Task: estimate the DFT (LDA) result for Sr4Al2InPbBi8 (Pmm2) (remark: doubtful: it includes the strain energy of another functional's geometry).
Answer: energy of mixing from Sr2AlInBi4 and Sr2AlPbBi4 in the Pmma structure -2.331 meV/atom